With r2SCAN, we obtain for amorphous Sb₄₀Se₄₅Te₁₅ (remark: a learned potential made the glass) a static dielectric constant of 31.3.
Calculations on amorphous Zn57Si23W20 oxide with r2SCAN (remark: a learned potential made the glass) yield a static dielectric constant of 8.64.
Calculations on amorphous 44.6HfO₂–20.5Ta₂O₅–34.9ZrO₂ (mol%) with r2SCAN with HSE06's shift (remark: a learned potential made the glass) yield a calculated Tauc gap of 4.91 eV and a refractive index at 633 nm of 2.115.
With a learned potential, we obtain for amorphous 62.1SiO₂–24.8Y₂O₃–13.1Al₂O₃ (mol%) a density of 3.500 g/cm³, a number density of 74.25 atoms/nm³ and a mean coordination of the cations of 4.985.